First-principles data

trinickel silicide (Ni3Si) (Pm-3m, no. 221), random distribution of Ni on the Si sublattice, 5.8 per 100 lattice sites, or 23% of the Si sites, begun with parallel moments by PBEsol → average local moment magnitude 0.15 μB, max. abs. site magnetic moment 0.56 μB
Ru2Al3 (I4/mmm, no. 139), disorder due to antisite defects, long-range order parameter 0.75, where 1 is ordered and 0 random, begun with parallel moments by LDA on PBEsol geometries (remark: relaxed without spin) → average local moment magnitude 0.01 μB, max. abs. site magnetic moment 0.87 μB
cobalt monosilicide (CoSi) (P213, no. 198), random distribution of interstitial carbon, 12.0 per 100 lattice sites, begun with parallel moments by PBEsol (remark: the interstitials may not be on their most stable site; the lattice partly rebuilt itself on relaxing; a cell changed shape, which a film might not allow; not fully relaxed) → average local moment magnitude 0.00 μB, max. abs. site magnetic moment 0.21 μB
titanium trialuminide (Al3Ti) (I4/mmm, no. 139), random distribution of Ti on the Al sublattice, D022 structure, 12.0 per 100 lattice sites, or 16% of the Al sites, begun with parallel moments by r2SCAN on PBEsol geometries (remark: from only two cells; this functional tends to overestimate metals' moments; relaxed without spin) → average local moment magnitude 0.08 μB, max. abs. site magnetic moment 0.60 μB
amorphous Co35W65, melt-quenched, begun with parallel moments by LDA on PBEsol geometries (remark: not fully relaxed; a learned potential made the glass) → mean magnitude of the local magnetic moments 0.00 μB, maximum on-site moment magnitude 0.05 μB
amorphous Cr3Si, melt-quenched, begun with parallel moments by LDA on PBEsol geometries (remark: from only one cell; a learned potential made the glass) → mean magnitude of the local magnetic moments 0.00 μB, maximum on-site moment magnitude 0.03 μB
vanadium trialuminide (Al3V) (I4/mmm, no. 139), disorder due to antisite defects, D022 structure, long-range order parameter 0.75, where 1 is ordered and 0 random, begun with parallel moments by LDA on PBEsol geometries → average local moment magnitude 0.00 μB, max. abs. site magnetic moment 0.01 μB